r2SCAN+rVV10 gives a neutral N atom on Ge's site in clean Ge(001)-2×1 at an in-plane strain of −3.0% (periodic surface cell, 1.20 nm²) (remark: this method missed its lab check; may include the trapping of the dopant's carrier) an energy of the atom in the outermost layer relative to the ninth layer of -1.99 eV, a third-layer segregation energy between the dimer rows, referenced to the ninth layer, negative if favourable of 0.06 eV, an E_seg(9→4), inter-row site, negative = favourable of 0.06 eV, an energy of the atom in the fourth layer under a dimer row relative to the ninth layer of -0.90 eV and a sixth-layer segregation energy, referenced to the ninth layer, negative if favourable of -0.13 eV.

r2SCAN+rVV10 predicts that a neutral Bi atom on Ge's site in Ge(001)-(2×1):Cl (periodic surface cell, 1.28 nm²) (remark: this method missed its lab check; includes a rearrangement of the surface; other bonds change too; the dopant has lost some of that site's bonds) has an energy of the atom in the outermost layer relative to the ninth layer of -0.85 eV.

r2SCAN+rVV10 predicts that a neutral In atom on Ge's site in Ge(001)-(2×1):H (periodic surface cell, 1.28 nm²) (remark: this method missed its lab check) has an energy of the atom in the outermost layer relative to the ninth layer of -0.09 eV, an energy change on moving the atom from the ninth to the second layer of -0.08 eV, a third-layer segregation energy between the dimer rows, referenced to the ninth layer, negative if favourable of -0.35 eV, a segregation energy from the ninth to the third atomic layer (under a dimer row), negative if favourable of 0.33 eV, an E_seg(9→4), inter-row site, negative = favourable of -0.15 eV and an energy of the atom in the fourth layer under a dimer row relative to the ninth layer of 0.30 eV.

rev-vdW-DF2//r2SCAN+rVV10 gives a neutral In atom on Si's site in clean Si(001)-2×1 at an in-plane strain of +3.0% (periodic surface cell, 2.51 nm²) (remark: r2SCAN+rVV10 missed its lab check; a bare dimer is flat rather than buckled in some state; a structure isn't fully relaxed; on this stretched face a flat dimer may be lower; the reference has a trapped carrier, so it depends on that one's depth) an energy of the atom in the outermost layer relative to the ninth layer of -1.59 eV, a third-layer segregation energy between the dimer rows, referenced to the ninth layer, negative if favourable of -0.66 eV, an E_seg(9→4), inter-row site, negative = favourable of -0.41 eV and a sixth-layer segregation energy, referenced to the ninth layer, negative if favourable of -0.11 eV.